## α-cristobalite SiO₂(101) surface with 4.9 single silanol groups per nm², Hf atom (in C6H18HfMgN3O; bonded to O and 3 N) of the adsorbed product of the step Mg-O-H* + Hf(NMe2)4 → Mg-O-Hf(NMe2)3* + HNMe2 (earlier: MgCp2 binds at O-H and loses Cp as CpH, then H2O replaces the grafted group's Cp with OH, releasing CpH), at a coverage of 0.61/nm²
r2SCAN+rVV10 results
remark: the product may have lower forms
bond length Hf-O: 1.89 Å
shortest bond length Hf-N: 2.02 Å
longest bond length Hf-N: 2.15 Å
height above the adsorbate-free surface's top heavy atom: 3.1 Å